DFT results

CaAl2As2 in R-3m / r2SCAN-L / E_form -0.80 eV/atom